Task: estimate the PBE+D3(BJ) result for Al1 F5 Ta1 (Immm, no. 71) (+3% isotropic strain within the (001) plane).
Answer: density of states within about 0.2 eV of the Fermi level 1.054 states/eV per atom and mean in-plane stress, positive in tension 3.595 GPa

Q: What does LDA give for Co1 Ni3 Pb3 Si1 (Pm, no. 6) (cell parameters taken from CoNi3SiGe3)?
A: The density of states within about 0.2 eV of the Fermi level is 0.298 states/eV per atom.

Task: estimate the GGA-PBEsol result for Hf1 Si2 Ta1 (Pmmn, no. 59).
Answer: density of states within about 0.2 eV of the Fermi level 0.415 states/eV per atom

Task: estimate the GGA-PBEsol result for a sheet of TiPtSTe3 (+0.75% biaxial strain in its plane) (remark: doubtful).
Answer: density of states within about 0.2 eV of the Fermi level 0.235 states/eV per atom

Q: What does LDA give for Ge2 La1 Ni2 (I4/mmm, no. 139) (uniaxial [001] strain of -0.5%)?
A: The density of states within about 0.2 eV of the Fermi level is 0.762 states/eV per atom.

Q: What does GGA-PBEsol give for C3 Si3 Sn2 Zr2 (P3m1, no. 156) (under 4 GPa pressure)?
A: The density of states within about 0.2 eV of the Fermi level is 0.512 states/eV per atom.

Q: What does rSCAN give for Ac2 Sn1 Zn1 (Fm-3m, no. 225)?
A: The density of states within about 0.2 eV of the Fermi level is 0.790 states/eV per atom and the mean Fermi velocity is 4.004 10⁵ m/s.

Task: estimate the rev-vdW-DF2 result for C1 Fe1 O2 Sr1 (P4/mmm, no. 123).
Answer: density of states within about 0.2 eV of the Fermi level 0.376 states/eV per atom, spin polarisation near the Fermi level -4.17 % and largest spin moment on one atom 1.963 μB

Q: What does r2SCAN+SOC give for Be2 Ge2 Pb1 (P4/nmm, no. 129) (uniaxial [100] strain of +4.5%) (remark: doubtful: the k-mesh, or the interpolation on it, may be too coarse)?
A: The density of states within about 0.2 eV of the Fermi level is 0.225 states/eV per atom.

Task: estimate the PW91 result for Al2 Fe3 Mo3 (R-3m, no. 166).
Answer: density of states within about 0.2 eV of the Fermi level 0.686 states/eV per atom, spin polarisation near the Fermi level 7.74 % and largest spin moment on one atom 1.950 μB

Task: estimate the PBE+D3(BJ) result for HfSeTe (P-6m2).
Answer: density of states within about 0.2 eV of the Fermi level 0.347 states/eV per atom

Q: What does LDA give for Ti2SiGe (Pmma) (+2% biaxial strain in the (010) plane)?
A: The density of states within about 0.2 eV of the Fermi level is 0.663 states/eV per atom and the mean in-plane stress, positive in tension is 2.567 GPa.

Task: estimate the GGA-PBEsol result for AgCu2Al3 (P2/m) (+0.75% shear strain between [100] and [010]).
Answer: density of states within about 0.2 eV of the Fermi level 0.314 states/eV per atom and energy relative to the unstrained cell 0.079 meV/atom

Task: estimate the GGA-PBE result for HfWN2 (P4/mmm).
Answer: density of states within about 0.2 eV of the Fermi level 0.544 states/eV per atom and mean Fermi velocity 6.135 10⁵ m/s

Q: What does GGA-PBEsol give for ordered RuGe0.5Si0.5 (Pmn21, no. 31) (cell parameters taken from Ni2GeSi)?
A: The density of states within about 0.2 eV of the Fermi level is 0.776 states/eV per atom.

Q: What does r²SCAN give for Ge2 Ni3 Pt1 Si2 (Pm, no. 6) (under 6 GPa pressure)?
A: The density of states within about 0.2 eV of the Fermi level is 0.291 states/eV per atom.

Q: What does LDA give for ordered TiSe0.5S0.5 (Imm2, no. 44) (remark: doubtful)?
A: The density of states within about 0.2 eV of the Fermi level is 0.192 states/eV per atom.

Q: What does GGA-PBEsol give for Cd1 Sb2 Sn1 (R3m, no. 160)?
A: The density of states within about 0.2 eV of the Fermi level is 0.217 states/eV per atom and the mean Fermi velocity is 4.751 10⁵ m/s.

Task: estimate the LDA result for Mg2YCP (P4mm).
Answer: density of states within about 0.2 eV of the Fermi level 0.116 states/eV per atom

Task: estimate the r²SCAN result for Fe2 Pd1 Pt1 (P4mm, no. 99).
Answer: density of states within about 0.2 eV of the Fermi level 0.539 states/eV per atom, mean Fermi velocity 4.667 10⁵ m/s, spin polarisation near the Fermi level -42.99 % and largest spin moment on one atom 3.154 μB

Task: estimate the GGA-PBEsol result for fluorite-type Al2Cu (-2% isotropic strain within the (001) plane).
Answer: density of states within about 0.2 eV of the Fermi level 0.277 states/eV per atom, mean Fermi velocity 11.20 10⁵ m/s and energy relative to the unstrained cell 7.699 meV/atom

Q: What does GGA-PBE give for Co1 Mn1 Ni3 Pt3 (P-4m2, no. 115)?
A: The density of states within about 0.2 eV of the Fermi level is 1.053 states/eV per atom, the spin polarisation near the Fermi level is -56.31 % and the largest spin moment on one atom is 3.653 μB.

Task: estimate the GGA-PBEsol result for NbZr2N3 (P-3m1).
Answer: density of states within about 0.2 eV of the Fermi level 0.355 states/eV per atom

Q: What does GGA-PBEsol give for MnP-type nickel monogermanide (uniaxial [100] strain of +0.8%)?
A: The density of states within about 0.2 eV of the Fermi level is 0.300 states/eV per atom, the energy relative to the unstrained cell is 0.378 meV/atom and the uniaxial stress, positive in tension is 1.229 GPa.

Q: What does revPBE give for As2 Ca1 Mn2 (P-3m1, no. 164) (+2% isotropic strain within the (0001) plane) (remark: doubtful)?
A: The density of states within about 0.2 eV of the Fermi level is 0.147 states/eV per atom.

Q: What does MS2 give for Fe3AlB (Pm-3m)?
A: The density of states within about 0.2 eV of the Fermi level is 0.286 states/eV per atom, the spin polarisation near the Fermi level is 26.19 % and the largest spin moment on one atom is 0.835 μB.

Task: estimate the PBE+D3(BJ) result for Au1 Ga1 Se2 (P3m1, no. 156) (cell parameters taken from AuScSe2).
Answer: density of states within about 0.2 eV of the Fermi level 0.266 states/eV per atom

Task: estimate the LDA result for Al1 Mo3 (Immm, no. 71).
Answer: density of states within about 0.2 eV of the Fermi level 0.719 states/eV per atom and mean Fermi velocity 3.935 10⁵ m/s

Q: What does rev-vdW-DF2 give for Co1 Cu5 Ni4 (P-6m2, no. 187) (-2.25% isotropic strain within the (0001) plane) (remark: doubtful)?
A: The density of states within about 0.2 eV of the Fermi level is 1.098 states/eV per atom, the energy relative to the unstrained cell is 15.11 meV/atom and the mean in-plane stress, positive in tension is -10.23 GPa.

Task: estimate the revPBE result for PtMg2 (Fm-3m) (on the lattice of PtIn2).
Answer: density of states within about 0.2 eV of the Fermi level 0.317 states/eV per atom and mean Fermi velocity 9.364 10⁵ m/s

Task: estimate the LDA result for C3 Sc1 Zr2 (I4/mmm, no. 139) (+1.5% isotropic strain within the (110) plane).
Answer: density of states within about 0.2 eV of the Fermi level 0.330 states/eV per atom, energy relative to the unstrained cell 8.036 meV/atom and mean in-plane stress, positive in tension 7.105 GPa

Task: estimate the GGA-PBEsol result for Cu2AsBr (P3m1) (-1.5% uniaxial strain along [11-20]).
Answer: density of states within about 0.2 eV of the Fermi level 0.325 states/eV per atom, mean Fermi velocity 5.386 10⁵ m/s, energy relative to the unstrained cell 0.281 meV/atom and uniaxial stress, positive in tension -0.290 GPa